the reaction [MoO(OH)4]⁻(aq) + HF(aq) ⇌ [MoOF(OH)3(H2O)]⁻(aq) was studied in ωB97M-V/SMD//B3LYP-D4 with no outer waters (remark: not checked against measurements, and ωB97M-V/SMD's mean absolute error on binding constants is 9.3 log units), where its log10 of the equilibrium constant at 25 °C equals 5.7 and its standard Gibbs energy of reaction at 25 °C equals -32.5 kJ/mol.
the aqueous equilibrium [Hf(OH)6]²⁻ + C6H6O ⇌ [Hf(C6H5O)(OH)5]²⁻ + H2O (ligand, in any protonation state: phenolate) was studied in LC-ωPBE-D3(BJ)/SMD//B3LYP-D4 with no outer waters (remark: not checked against measurements, and ωB97M-V/SMD's mean absolute error on binding constants is 9.3 log units), where its log10 of the equilibrium constant at 25 °C equals 2.8.
the complexation reaction [TeO(OH)2(H2O)] + C6H8O7 ⇌ [Te(C6H6O7)(OH)2(H2O)] + H2O in aqueous medium (ligand, in any protonation state: citrate) was studied in ωB97M-V/C-PCM//B3LYP-D4 with no outer waters (remark: not checked against measurements, and ωB97M-V/SMD's mean absolute error on binding constants is 9.3 log units), where its log10 of the equilibrium constant at 25 °C equals 6.4.
Within ωB97M-V/SMD//B3LYP-D4 with 12 explicit outer waters plus a DLPNO-CCSD(T) correction found without them, the aqueous equilibrium [NbO(OH)3(H2O)2] + Br⁻ + H⁺ ⇌ [NbOBr(OH)2(H2O)2] + H2O (remark: not checked against measurements, and ωB97M-V/SMD's mean absolute error on binding constants is 2.5 log units) is found to have a log10 of the equilibrium constant at 25 °C of 1.3.
the reaction of [Hf(OH)2(H2O)6]²⁺ with C10H16N2O8 in water to give [Hf(C10H14N2O8)(H2O)2]²⁺ and 6 H2O (ligand, in any protonation state: ethylenediaminetetraacetate) was studied in r2SCAN-D4/SMD//B3LYP-D4 with 12 explicit outer waters (remark: not checked against measurements, and ωB97M-V/SMD's mean absolute error on binding constants is 2.5 log units), where its log10 of the equilibrium constant at 25 °C equals 14.4.
Within ωB97M-V/SMD//B3LYP-D4 with 12 explicit outer waters plus a DLPNO-CCSD(T) correction found without them, the aqueous ligand substitution [TaO(C2H4NO2)(OH)3]⁻ + C2H5NO2 → [TaO(C2H4NO2)2(OH)2]⁻ + H2O (ligand, in any protonation state: glycinate) (remark: not checked against measurements, and ωB97M-V/SMD's mean absolute error on binding constants is 2.5 log units) is found to have a log10 of the equilibrium constant at 25 °C of 1.8.
the aqueous ligand substitution [AsO2(H3SiO4)(OH)]⁻ + H4SiO4 → [AsO2(H3SiO4)2]⁻ + H2O (ligand, in any protonation state: silicate) was studied in ωB97M-V/SMD//B3LYP-D4 with 12 explicit outer waters (remark: not checked against measurements, and ωB97M-V/SMD's mean absolute error on binding constants is 2.5 log units), where its log10 of the equilibrium constant at 25 °C equals -3.3 and its standard Gibbs energy of reaction at 25 °C equals 18.8 kJ/mol.
the aqueous equilibrium [WO3(OH)]⁻ + C2H6O2 ⇌ [WO2(C2H4O2)(OH)(H2O)]⁻ (ligand, in any protonation state: ethylene glycol) was studied in ωB97M-V/C-PCM//B3LYP-D4 with no outer waters (remark: not checked against measurements, and ωB97M-V/SMD's mean absolute error on binding constants is 9.3 log units), where its log10 of the equilibrium constant at 25 °C equals 1.4.